{"formula": "Mn2MoO4", "sg": "No. 15", "xc": "r²SCAN+U+rVV10", "mass per unit volume [g/cm^3]": 5.43}
{"formula": "Hf3Fe4Si4", "sg": "Immm", "xc": "DFT (PBE)", "volume [Å^3/atom]": 14.2}
{"formula": "Ba3Sc2O5Cl2", "sg": "No. 139", "xc": "r2SCAN meta-GGA", "net magnetic moment μ [μB per atom]": 0.00}
{"formula": "RbSrCl3", "sg": "Pm-3m", "xc": "r²SCAN0", "volume [Å^3/atom]": 35.9}
{"formula": "TlTaSe2", "sg": "No. 187", "xc": "r2SCAN meta-GGA", "formation energy from the elements [eV per atom]": -0.76}
{"formula": "NaOH·2H2O", "sg": "No. 25", "xc": "r²SCAN+rVV10", "net magnetic moment μ [μB per atom]": 0.00}
{"formula": "MnNbO3", "sg": "No. 2", "case": "start: r²SCAN", "xc": "DFT (r²SCAN)", "band gap of the r2SCAN starting point for G0W0 [eV]": 0.81}
{"formula": "RbBaBi", "sg": "Pnma", "xc": "r²SCAN+rVV10", "modulus of elasticity in shear [GPa]": 8.2, "Young's modulus [GPa]": 21.4}
{"formula": "CuFe3O6", "sg": "R3", "xc": "r²SCAN+U", "B_0 [GPa]": 210}
{"formula": "ThCl2F2", "sg": "No. 12", "xc": "r²SCAN+rVV10", "volume [Å^3/atom]": 21.1}
{"formula": "KYCo2O5", "sg": "P2/c", "xc": "r²SCAN+U", "net magnetic moment μ [μB per atom]": 0.00}
{"formula": "Cs8Se3", "sg": "No. 221", "xc": "HSE06 hybrid DFT", "computed bandgap [eV]": 0.21}
{"formula": "trirutile-type LiV2F6", "xc": "r²SCAN+U+rVV10", "volume [Å^3/atom]": 11.1}
{"formula": "Nb6SnSb", "sg": "No. 200", "xc": "DFT (PBE)", "formation energy from the elements [eV per atom]": -0.23}
{"formula": "PbI2", "sg": "No. 227", "xc": "DFT (PBE)", "formation energy from the elements [eV per atom]": -0.67, "lab value": "PbI2 (trigonal, P-3m1): formation enthalpy -175.5 kJ/mol (298 K)"}
{"formula": "Cs2AuAs", "sg": "Cmcm", "xc": "HSE06 hybrid DFT", "computed bandgap [eV]": 1.38}